Calculated properties

- In₂GaAlO₆ (space group R3, no. 146): RPBE CBM effective mass 0.23 m₀
- simple cubic As: PET-OMat-S (machine-learned potential) polycrystalline shear modulus in the Voigt-Reuss-Hill approximation 31.91 GPa, E_VRH 84.24 GPa, C11 174.9 GPa, C12 29.63 GPa, C44 17.03 GPa, Poisson's ratio (Hill) 0.320; vs expt.: As (R-3m): Young's modulus 75.8 GPa
- Cu₂TiSnO₆ (space group R3, no. 146): MACE-MPA-0 (machine-learned potential) V/N 11.2 A^3/atom
- TiTaCo6 (space group P4/mmm): SevenNet-l3i5 (machine-learned potential) V/N 11.9 A^3/atom
- MgZn2O3 (space group Imm2), at 5 GPa: rigid-ion Morse (force field) V/N 11.4 A^3/atom
- 4H-Si (space group P63/mmc), +3% biaxial strain in the (11-20) plane: PBEsol (remark: doubtful: the gap is so narrow that the bands may be inverted) hole conductivity effective mass (directional harmonic mean) 0.260 m₀; vs expt.: unstrained Si (diamond, Fd-3m): hole mass 0.5 m_e (298 K)
- Sc3B5N8 (space group P3m1): PBE+D3(BJ) crystallographic density D_x 2.988 g/cm³, ⟨d_NN⟩ 1.716 Å, lattice parameter along the a axis 2.665 Å, unit-cell parameter c 27.20 Å, average first-shell bond length around the Sc site 2.051 Å
- MnSiN₂ (space group Pna2₁, no. 33), under biaxial strain of +1% in the (010) plane: r2SCAN CBM effective mass 2.75 m₀
- Ba₂TaRuO₆ (space group P4/mmm, no. 123), uniaxial strain ∥ [100]: -3%: PBEsol (remark: doubtful) strain energy per atom 10.87 meV atom⁻¹, uniaxial stress (tension positive) -8.434 GPa
- Al₅InN₆ (space group C2/m, no. 12): LDA computed direct gap E_g,dir 3.263 eV
- Zn₂InAl₃O₈ (space group R3̄m, no. 166), applied [11̄00]–[0001] shear of +2.4%: mBJ computed energy band gap 4.72 eV
- NbMoPt₆ (space group P6̄m2, no. 187), uniaxial strain ∥ [0001]: -1%: PBEsol electronic density of states near the Fermi level (within about 0.2 eV) 0.610 states/eV per atom, strain energy per atom 1.864 meV atom⁻¹, uniaxial stress (tension positive) -3.654 GPa
- CoAgAl (space group P3m1, no. 156): EAM (force field) lowest zone-center optical phonon frequency (negative if imaginary) 89.34 cm^-1
- Mg₂Zn₃O₅ (space group R3m, no. 160), under biaxial strain of -1.5% in the (112̄0) plane: PET-MAD-S 1.6 (machine-learned potential) strain energy per atom 3.788 meV atom⁻¹, mean biaxial stress (tension positive) -3.350 GPa
- tetragonal BaTiO₃ (space group P4mm, no. 99): MS2 computed energy band gap 2.11 eV; vs expt.: band gap 3.2 eV (undoped)
- InGa3N3As (space group P3m1), -1.2% uniaxial strain along [0001]: GFN1-xTB (tight binding) strain energy per atom 0.805 meV atom⁻¹, uniaxial stress (tension positive) -1.443 GPa